the reactant complex of the gas-phase abstraction Sc(Me-amd)3 + OH → Sc(CH3NC(CH3)NCH2)(Me-amd)2 + H2O (doublet; Me-amd: N,N'-dimethylacetamidinate) was studied in PBE0-D3(BJ)//ωB97X-D3(BJ) (remark: not checked against measurements), where its enthalpy at 298 K relative to the separated reactants equals -135.4 kJ/mol. Within PBEsol at r2SCAN's lattice, a H interstitial paired with a missing Sc atom in bixbyite scandia (charge -2, C1 symmetry, local vibrational mode: the highest of 3, mainly a stretch of O-H) (remark: rough, as the stretch pulls hard on its neighbours) is found to have a harmonic wavenumber of 3145 cm-1. Within DFT (r2SCAN), an O atom (bonded to 3 In and 1 Zn; 3.62 Å from the defect) at interstitial H (charge +1; as a hydroxyl; nearest metals In at 2.6 Å, In at 2.7 Å, In at 2.8 Å, In at 2.9 Å and In at 3.0 Å) in amorphous In-Zn oxide (In:Zn = 2:1) (remark: such values missed their lab check; a learned potential made the glass) is found to have a quadrupole coupling C_Q of ¹⁷O of 3.29 MHz and a field-gradient asymmetry η of 0.36. the gas-phase dissociative ionization e⁻ + BMe2(dmp) → BMe(dmp) + CH3⁺ + 2 e⁻ (dmp: 3-dimethylaminopropyl) was studied in CCSD(T)//ωB97X-D3(BJ) (remark: not checked against measurements), where its thermochemical threshold energy at 0 K equals 13.86 eV. Within r2SCAN-D4//ωB97X-D3(BJ), the reactant adduct in the vapor-phase ligand-exchange step HfH3I + SiH4 → HfH4 + SiH3I (2S+1 = 1) (remark: not checked against measurements) is found to have an enthalpy at 298 K relative to the separated reactants of -35.9 kJ/mol. Within optB88-vdW//rev-vdW-DF2, the reaction MoH2Cp2* → MoHCp2* + H* on Mo(110) precovered with 4.6 H per nm² (in-plane cell area 1.75 nm²) (remark: the same calculation in rev-vdW-DF2 missed its lab check on clean surfaces' barriers; an adsorbate's ring lies on the surface, and has nearly left its metal) is found to have an activation barrier from the adsorbed reactant of 0.11 eV. the gas-phase reaction PtF6 → PtF5 + F was studied in CCSD(T)//PBE0-D3(BJ) (remark: not checked against measurements; spin-orbit coupling is treated only roughly; the program warned about an electronic state), where its bond dissociation enthalpy at 298 K equals 183.8 kJ/mol. A H interstitial paired with Ta replacing Hf in o-hafnia [Pca2_1] (charge -3, C1 symmetry, atom: the defect's H, with 1 Ta, 2 Hf and 3 O as neighbours) was studied in DFT (r2SCAN), where its on-site force constant (stiffest axis, with all other atoms held) equals 13.5 eV/Å², its on-site force constant (middle axis, with all other atoms held) equals 6.37 eV/Å², its on-site force constant (softest axis, with all other atoms held) equals 1.94 eV/Å² and its harmonic zero-point energy with H less that with D equals 71 meV. Within harmonic transition-state theory on RPBE//rev-vdW-DF2, the reaction Ir(Me-amd)(CO)2* → Ir(CH3NC(CH3)NCH2)(CO)2* + H* on Ir(111) precovered with 6.2 CN per nm² (1.61 nm² cell, Me-amd: N,N'-dimethylacetamidinate) (remark: the layer rearranges into a higher form than its reference, and a lower one may exist; the search may have missed a lower arrangement of the layer) is found to have a log10 of the forward rate constant in s⁻¹ (200 °C) of -17.8, a log10 of the forward rate constant in s⁻¹ (300 °C) of -12.8, a log10 of the forward rate constant in s⁻¹ (400 °C) of -9.2 and a log10 of the reaction probability per collision from the gas (300 °C, if the layer doesn't block it) of -7.5. An ordered monolayer of the thiol C12H23F3S (R-SH → RS* + H*, R = 12,12,12-trifluorododecyl, H* on a surface anion) on bare monoclinic ZrO2(-111) substrate (areal density 4.51 nm⁻², 2-molecule supercell) was studied in r2SCAN+rVV10 on rev-vdW-DF2 geometries (remark: not checked against measurements; protons moved, so the layer isn't quite the equation's product), where its reaction energy per molecule (from the uncoated surface and the gas, negative if favourable) equals -2.02 eV. The (101) face of PdSi (palladium monosilicide) [Pnma] (MnP-type, lattice axes b < a < c, slab thickness 16.5 Å, relaxed 1×1, cut between layers separated by 0.85 Å, Si outermost on each side, Si lying 0.23 Å under the outermost atom) was studied in DFT (r2SCAN), where its outward displacement from the bulk site equals 0.01 Å, its lateral displacement from the bulk site equals 0.00 Å, its Bader charge equals 0.58 e and its shortest Si-Pd distance equals 2.434 Å. Within DFT (r2SCAN), a Ga atom (bonded to 4 O; to 5 O without the defect; 2.95 Å from the defect) at an O vacancy holding one H (charge +1; as H on metal; the missing O was bonded to 1 In, 2 Ga and 1 Zn; nearest metals Ga at 1.8 Å, Zn at 1.8 Å, In at 2.2 Å, Ga at 2.9 Å and In at 3.7 Å) in a-InGaZnO (In:Ga:Zn = 2:1:1) (remark: such values missed their lab check; a learned potential made the glass) is found to have a quadrupole coupling C_Q of ⁷¹Ga of 19.9 MHz and a field-gradient asymmetry η of 0.53.